First-principles data

| crystal | symmetry | system | theory | result |
|---|---|---|---|---|
| rhombohedral SrMn₄O₈ | R3̄m, no. 166 | - | DFT (PBEsol) | E_f -2.01 eV atom⁻¹ |
| La2FeAlO6 | R-3 | -1.2% uniaxial strain along [1-100] | PET-OMat-S (machine-learned potential) | atomic volume 11.5 Å³/atom |